Within r2SCAN+rVV10, MnLi₂Te₂ (P3̄m1) is found to have a net magnetic moment of 0.00 μB per atom.